Computed values

## ordered Hf0.5Zr0.5O2 in #7, (Mg_Hf–Si_Hf) defect complex, -2 charge state, polar o-phase, Hf and Zr ordered on alternate (001) planes
DFT (r2SCAN) results
Bader charge of one O atom 3.2 Å from the defect center (3rd highest of 3 distinct values at that distance): -1.40 e
q_Bader(O) for one atom at 3.2 Å from the defect center (2nd highest in value of 3 site types there): -1.33 e
Bader charge of one O atom 3.2 Å from the defect center (highest of 3 distinct values at that distance): -1.25 e
Bader partial charge q on one zirconium atom lying 3.4 Å from the defect center: 2.65 e
Bader partial charge q on one oxygen atom lying 3.8 Å from the defect center: -1.29 e
Bader partial charge q on one oxygen atom lying 3.9 Å from the defect center: -1.30 e

## Si2Zr in #63, Ir_Zr
PBEsol on r2SCAN geometries results
remark: not checked against measurements
solution energy of Ir relative to bulk Ir and bulk Zr: 2.68 eV